SeICl (space group No. 1) by DD-RSH-CAM -> calculated smallest direct gap 2.438 eV
NaCdP (space group P4/nmm) by LC-ωPBE -> calculated smallest direct gap 5.592 eV
PtHf₂Se₃STe₂ (space group No. 8), biaxial ε_∥ = +1%, (001) plane by r2SCAN+D3(BJ) -> calculated smallest direct gap 0.711 eV
RbBaSrO6Br (space group R3m) by DD-r2SCANH -> calculated smallest direct gap 4.485 eV